Calculated properties

the reaction Ru(C2H4)Cp(CO)2* → RuCp(CO)2* + C2H4* on Ru(10-11) was studied in harmonic transition-state theory on rev-vdW-DF2 (remark: this method missed its lab check on barriers; DFT didn't follow the whole path), where its log10 of the backward rate constant in s⁻¹ (300 °C, per site at unit coverages) equals 7.9.
the reaction H2O* + O* → 2 OH* on Mo(110) was studied in harmonic transition-state theory on RPBE//rev-vdW-DF2, where its log10 of the backward rate constant in s⁻¹ (300 °C, per site at unit coverages) equals 9.2.
the reaction SiF4* → SiF3* + F* on Si-terminated tetragonal MoSi2(112) precovered with 14.5 F per nm² (1.24 nm² cell) was studied in harmonic transition-state theory on rev-vdW-DF2 (remark: this method missed its lab check on clean surfaces' barriers; the surface itself rearranges; the layer rearranges into a higher form than its reference, and a lower one may exist; an adsorbed state may be short-lived; the layer has a lower arrangement that the search missed; counts from the reactant's rearranged layer; the top may be too high, as its layer is in a higher form than the reactant's; may include a further rebuilding of the surface; only an estimate, as no saddle converged), where its log10 of the backward rate constant in s⁻¹ (300 °C, per site at unit coverages) equals -7.9.
Within harmonic transition-state theory on r²SCAN+rVV10//rev-vdW-DF2, the cleavage of adsorbed SiI2 into adsorbed SiI and one I adatom on the Si-terminated (021) face of TiSi2 in the C49 structure (lattice constants ordered a < c < b) (remark: the same calculation in rev-vdW-DF2 missed its lab check on barriers; the saddle has no imaginary mode on a rigid slab) is found to have a log10 of the backward rate constant in s⁻¹ (300 °C, per site at unit coverages) of 3.2 and a log10 of the reaction probability per collision from the gas (300 °C) of 0.0.